O interstitial at the ZrSi2(010)/Si(001) interface, 2D concentration of 1.69×10¹⁴ atoms per cm² / DFT-r2SCAN (remark: the contact is strongly strained; an idealized interface; this method failed its lab check) / E_rel of an interstitial in bulk Si vs. the main interface site 0.22 eV / interfacial interstitial energy relative to the main interface site 0.00 eV / energy of an interstitial in bulk ZrSi2 relative to the main interface site 0.93 eV
monoclinic arsenic telluride (100) with a L12 ThRh3(100) overlayer / r²SCAN+rVV10 / smallest cross-interface atomic separation 2.32 Å / interface dipole (ID) 0.38 eV
crystalline Ti3TaN4 on amorphous Al2O3 / r²SCAN with HSE06 band edges (remark: a learned potential made the glass; doubtful) / p-type barrier height 4.939 eV
aluminum(001) on a B-terminated aluminium diboride-type aluminum diboride (0001) substrate / r²SCAN+rVV10 / work of interfacial separation per unit area 2.86 J/m² / interfacial work of adhesion (bounded above by 2γ of the metal) 2.39 J/m² / contact angle 0 degrees / interfacial separation 1.85 Å
fcc nickel(100) with a rhombohedral lithium tantalate (11-20) overlayer / r²SCAN+rVV10 (remark: this method missed its lab check) / film ε_∞,zz (z along the surface normal) 4.68
cubic lanthanum hexaboride (111) with a tetragonal molybdenum disilicide (110) overlayer / r²SCAN+rVV10 / interface separation energy 2.17 J/m² / smallest cross-interface atomic separation 2.08 Å / contact potential V_c 0.28 eV
crystalline Ti3TaC4 on top of a-HfO2, with 7 interfacial O atoms per nm² / r²SCAN with HSE06 band edges (remark: a learned potential made the glass; doubtful) / p-type barrier height 4.141 eV
tetragonal lanthanum oxyfluoride (100) with a cubic indium phosphide (110) overlayer / r²SCAN+rVV10 / interface separation energy 1.22 J/m² / smallest cross-interface atomic separation 2.18 Å / interface dipole (ID) 2.57 eV
thallium(0001) on a Hf-terminated orthorhombic perovskite-type strontium hafnate (010) substrate / r²SCAN+rVV10 with HSE06 band edges / n-type barrier height 2.22 eV
trigonal CaMg2Sb2(0001) with a tetragonal InGaAs2(100) [zincblende (110)] overlayer / r²SCAN+rVV10 / interface separation energy 0.78 J/m² / smallest cross-interface atomic separation 2.56 Å / interface dipole (ID) 0.86 eV
junction between Ba0.5Sr0.5HfO3 and lead metastannate on a (001) PrScO3 substrate / a dielectric-dependent hybrid + spin-orbit coupling (remark: this method failed a lab check: barrier for electrons) / conduction band offset E_c(PbSnO3) − E_c(Ba0.5Sr0.5HfO3) -2.010 eV
tetragonal CuBSe2(101) deposited on tetragonal InGaP2(112) [zincblende (110)] / r²SCAN+rVV10 with HSE06 band edges / valence band offset E_v(CuBSe2) − E_v(InGaP2) 0.22 eV / conduction band offset E_c(CuBSe2) − E_c(InGaP2) 0.79 eV